Calculated properties

crystal  method  remark  result
CHCHCHCHCHCHCCH adsorbed on Cu(111)  rev-vdW-DF2  -  closest C(ads)–Cu(surf) contact 1.99 angstrom; d_max(C-C) within the adsorbate 1.44 angstrom
gas-phase dissociation AlMe2(NSi2H6) → AlMe(NSi2H6) + CH3  r²SCAN-D4//ωB97X-D3(BJ)  not checked against measurements  bond dissociation energy at 0 K 3.27 eV